First-principles data

Task: estimate the HSE06 hybrid DFT result for vanadium incorporated on the Si sublattice neighboring F incorporated on the C sublattice in 4H-SiC (4H polytype, charge +3, spin 1/2, on the quasi-cubic site of C and the quasi-cubic site of Si, about C1 symmetry, nucleus: V with 4 C at 1.89 to 2.18 Å and 3 Si at 2.56 to 2.62 Å, part of the defect and with the most spin) (remark: not checked against measurements).
Answer: ⁵¹V quadrupolar coupling constant -10.0 MHz and EFG asymmetry parameter η 0.74